CoRhMgSi(110) slab [#216], 8.2 Å thin film by GGA-PBEsol → electronic DOS in a window of about ±0.2 eV centered on the Fermi energy 0.639 states/eV per atom
FeYSi(100) slab [#129], 12.0 Å thin film by AM05 → electronic DOS in a window of about ±0.2 eV centered on the Fermi energy 0.931 states/eV per atom, spin polarization near the Fermi level -33.22 %, largest single-site spin moment (m_max) 1.456 μB
In2Ir [#140] by HSE03+SOC → electronic DOS in a window of about ±0.2 eV centered on the Fermi energy 0.411 states/eV per atom
Sc3Te4 [C2/m], (110) surface, 11.6 Å film by r²SCAN → electronic DOS in a window of about ±0.2 eV centered on the Fermi energy 0.473 states/eV per atom
MoTiC(11-20) slab [#160], 4.5 Å thin film by r²SCAN+SOC → electronic DOS in a window of about ±0.2 eV centered on the Fermi energy 0.974 states/eV per atom
La4InGa2 [R-3m] by r²SCAN+SOC → electronic DOS in a window of about ±0.2 eV centered on the Fermi energy 0.990 states/eV per atom
WU2(100) slab [#139], 5.1 Å thin film by GGA-PBEsol → electronic DOS in a window of about ±0.2 eV centered on the Fermi energy 2.972 states/eV per atom
InGeGaTe3 [P3m1], (11-20) surface, 8.4 Å film by GGA-PBEsol → electronic DOS in a window of about ±0.2 eV centered on the Fermi energy 0.234 states/eV per atom